r2SCAN predicts that W₂AlN [P6₃/mmc] has a mean density of states in a window of roughly ±0.2 eV centred on E_F of 0.449 states/eV per atom. PBE predicts that NbC(110) [F-43m] (8.5 Å film) has a workfunction of 3.93 eV. When NbC (Fm-3m) is measured, the work function is 4.02 eV (298 K). LDA gives InGaAlAs₃ [Cm] a lattice parameter a of 15.10 Å, a lattice parameter b of 4.048 Å and a lattice constant c of 9.691 Å. PBEsol gives RbNaS3 [Cmc21] a formation energy from the elements of -0.75 eV per atom. PBE gives VWSi₄(100) [C2/m] (7.9 Å film) a calculated energy band gap of 0.00 eV. LDA gives a neutral S vacancy defect (next to 1 Cd and 3 Mg) in Cd₂MgS₃ [P3m1] (24-atom cell, from the pure elements) a formation enthalpy of 3.87 eV. PET-MAD-S 1.6 (machine-learned potential) gives PtPdGeSi [Pmc21] a volume per atom of 15.6 Å³ per atom. PBE gives a neutral Se-on-Sn antisite in TaSnSe4 [P-3m1] (24-atom cell) a mean density of states in a window of roughly ±0.4 eV centred on E_F of 0.315 states/eV per atom. PBEsol gives Sn-site As (next to 3 Si and 1 Sn) in ordered Si₀.₅Sn₀.₅ [P3m1] (1 in 12) a mean density of states in a window of roughly ±0.4 eV centred on E_F of 0.277 states/eV per atom. PBEsol predicts that ThCoSi₃(100) [I4mm] (6.2 Å film) has a surface energy per unit area of 1.60 J/m2. PET-OMat-S (machine-learned potential) predicts that Cu-site Co in pyrite-type CuSe₂ (1 in 8) has a substitution energy of -0.72 eV. r2SCAN gives SiS2-type BeBr₂ a calculated width of the largest electronic gap close to E_F of 5.954 eV and a calculated HOMO-LUMO gap of 5.954 eV.